Simulation summary

Task: estimate the r2SCAN+rVV10 result for TlI2 in P-1.
Answer: magnetic moment per atom 0.0 μB per atom

Q: What does DFT (r2SCAN) give for Al2OsRu in Fm-3m?
A: The magnetic moment per atom is 0.0 μB per atom.

Q: What does r2SCAN+rVV10 give for KAg2VS4 in I-42m?
A: The magnetic moment per atom is 0.0 μB per atom.

Task: estimate the optB86b-vdW result for Rb2InBrCl2 in Immm.
Answer: magnetic moment per atom 0.0 μB per atom

Task: estimate the r2SCAN+rVV10 result for VBr3 in R-3.
Answer: magnetic moment per atom 0.0 μB per atom

Task: estimate the DFT (r2SCAN) result for CaAuCd in Pnma.
Answer: magnetic moment per atom 0.0 μB per atom

Q: What does r2SCAN+rVV10 give for ordered Rb0.5Na0.5Bi in P4/mmm?
A: The magnetic moment per atom is 0.0 μB per atom.

Task: estimate the r2SCAN+D4 result for CdHgSbBr in Pmma.
Answer: magnetic moment per atom 0.0 μB per atom

Q: What does r2SCAN+U give for MgLi2F4 in Cmmm?
A: The magnetic moment per atom is 0.0 μB per atom.

Task: estimate the DFT (r2SCAN) result for Au7Ag9S8 in R-3m.
Answer: magnetic moment per atom 0.0 μB per atom

Task: estimate the r2SCAN+rVV10 result for Ta4In11F24 in P-1.
Answer: magnetic moment per atom 0.0 μB per atom

Q: What does DFT (r2SCAN) give for Os2ThSiC in Cmcm?
A: The magnetic moment per atom is 0.0 μB per atom.